rev-vdW-DF2 predicts that the band of the O-H stretch of weakly hydrogen-bonded OH bonded to two Al (the higher in wavenumber of 2 such; one mode per cell) at the reacting site after the step O-H* + SiMe2(NMe2)2 → O-SiMe2(NMe2)* + HNMe2 on hydroxylated α-Al2O3(0001), with 15.3 bridging OH per nm² (1.4 nm² cell) (remark: not checked against measurements; the product may have lower forms) has an IR intensity per cell with the field normal to the surface of 34 km/mol.
PBE0-D3(BJ) gives the gas-phase reaction InCl(NMe2)2 → In(NMe2)2 + Cl (remark: a structure keeps a stray imaginary mode) an In-L bond length in the reactant (L = leaving ligand, bound through Cl) of 2.338 Å, a Wiberg-Mayer bond order to the leaving group (total) of 0.86, a relaxed force constant of the dissociating bond of 194 N/m, a Q_Bader(L), L = leaving ligand, reactant geometry of -0.62 e and an unrelaxed electronic dissociation energy of 414 kJ mol⁻¹.
DFT (PBEsol) gives rutile TiO2 with 2 B for Ti and 1 O vacancy in 12 formula units (lowest arrangement found, stress-free, space group P1, the ideal rutile cell's axes a ≤ b) (remark: the same calculation in r2SCAN+rVV10 missed its lab check; the rutile cell is partly reconstructed; the rutile cell can't hold a distortion that may lower it; the cell is polar, so this may be a frozen ferroelectric's response; undoped rutile TiO2 comes out much too soft) a wavenumber of the soft transverse optical phonon polarised along a of 125 1/cm, a soft-mode frequency along the b axis of 81 1/cm, a soft-mode frequency (E ∥ c) of 94 1/cm, a soft-mode dielectric strength normalised to the sum over all polar phonons (E ∥ a) of 0.15, a soft-mode fraction of the ionic dielectric constant along b of 0.28 and a soft-mode fraction of the ionic dielectric tensor component ε_ion,cc of 0.16.
r2SCAN+rVV10 predicts that perovskite BaTiO3 (stress-free, space group R3m) (remark: not checked against measurements) has an average Ba–ligand bond length of 2.829 Å, a shortest nearest-neighbour bond length at Ba sites of 2.772 Å, an effective CN of Ba atoms of 11.9, a maximum Ba displacement from the ideal position of 0.10 Å, an average Ti–ligand bond length of 1.952 Å and a shortest nearest-neighbour bond length at Ti sites of 1.878 Å.
PBEsol on rescaled r2SCAN geometries gives a free-standing (110) slab, 1.21 nm thick, of nickel monoaluminide [Pm3̄m] (6 atomic layers thick, top surface covered by an ordered fluorine overlayer at 8.6 atoms nm⁻²) a density of states at the Fermi energy per conductor atom of 0.521 states/(eV atom).
rev-vdW-DF2 predicts that the reaction CH3C(CH2)(CH3)N* → CH3C(CH2)CH3* + N* on N-terminated ε-TaN(10-11) (remark: not checked against measurements) has an energy of reaction with all species adsorbed separately of -0.39 eV.
PBEsol ΔSCF on r2SCAN+rVV10 geometries predicts that an N atom (in C6H19N3OTa; bonded to 2 C and Ta; N-C 1.45 to 1.46 Å, N-Ta 2.00 Å) of the adsorbed product of the step O-Ta(NMe2)4* + H2O → O-Ta(NMe2)3(OH)* + HNMe2 (earlier: Ta(NMe2)5 binds at O-H and loses NMe2 as HNMe2) on (101) face of alpha-cristobalite SiO₂ carrying 4.9 hydroxyls per square nanometre as single silanols (adsorption density 0.61 nm⁻²) (remark: not checked against measurements; the product may have lower forms) has a core-level N 1s binding-energy shift (relative to N bonded to 2 C and Ta in gaseous Ta(NMe2)5, the mean over its unlike such atoms) of 0.75 eV.
RPBE//rev-vdW-DF2 predicts that Mo(NH₃)(CO)₃* dissociation to Mo(CO)₃* + NH₃* on β-Mo₂N(001) (Mo/N termination) has an energy barrier for the surface reaction from the adsorbed initial state of 0.75 eV.
harmonic transition-state theory on r2SCAN+rVV10//rev-vdW-DF2 predicts that the reaction Si₃H₈* + Cl* → SiH₃SiH₂SiH₂* + HCl* on Si-terminated tetragonal MoSi₂(112) (remark: the same calculation in rev-vdW-DF2 missed its lab check on barriers) has a lg(kf/s⁻¹) at 200 °C, site-normalised, unit coverages of -2.5, a lg(kf/s⁻¹) at 300 °C, site-normalised, unit coverages of 0.1, a lg(kf/s⁻¹) at 400 °C, site-normalised, unit coverages of 1.9 and a log10 of the reverse rate constant in s⁻¹ at 300 °C, per site at unit coverages of 5.0.
r2SCAN meta-GGA predicts that an Ru atom inserted into amorphous Si₄O₅N₂ (q = 0, cell-to-cell mean) (remark: a learned potential made the glass) has a Bader net charge qB of Ru at the initial site of the migration path of 0.16 e, a net magnetic moment (spin) before the hop of 2 μ_B, a closest-atom distance from Ru at the starting site for migration of 1.98 Å and a strain energy of the glass in the initial state of migration of 2.80 eV.
ωB97M-V//ωB97X-D3(BJ) predicts that the gas-phase ion-pair formation e⁻ + RhCp(chd) → Rh(chd)⁺ + Cp⁻ + e⁻ (chd: 1,3-cyclohexadiene) (remark: not checked against measurements) has a thermochemical threshold at 0 K of 8.44 eV.
r2SCAN + harmonic transition-state theory gives a vacant O site near the interface of orthorhombic-phase Hf₀.₅Zr₀.₅O₂(100) on amorphous SiO₂ (1.8 Å into the amorphous SiO2 from interface 1, total charge 0, reaction: Si-Si + H2 → Si-H + H-Si) (remark: one path at one site in one model; only H's modes are counted; no tunnelling; not checked against measurements) a kf,H/kf,D at 125 °C of 1.8 and a kf,H/kf,D at 400 °C of 1.9.